α-GaN, V$_{\mathrm{Ga}}$ center, charge -1, spin 1, about Cs symmetry, nucleus: Ga with 4 N at 1.86 to 1.98 Å, 3.85 Å from the atom with the most spin, mean of 2 alike / r2SCAN on HSE06 geometries (remark: the isotropic part lacks core polarization; in a test radical the isotropic part was over 25% off the all-electron value) / ⁶⁹Ga isotropic hyperfine coupling: -9.29 MHz / axial hyperfine coupling constant b of ⁶⁹Ga (with A∥ = a + 2b): 0.49 MHz
beta-Ga2O3 (C2/m), interstitial Ga, charge +2, spin 1/2, about Cs symmetry, nucleus: Ga with 4 O at 1.82 to 2.13 Å and 1 Ga at 2.49 Å, part of the defect and with the most spin / r2SCAN on HSE06 geometries (remark: this charge is never the stable one; the isotropic part lacks core polarization; in a test radical the isotropic part was over 25% off the all-electron value) / ⁶⁹Ga isotropic hyperfine coupling: 2133 MHz / axial hyperfine coupling constant b of ⁶⁹Ga (with A∥ = a + 2b): 67.8 MHz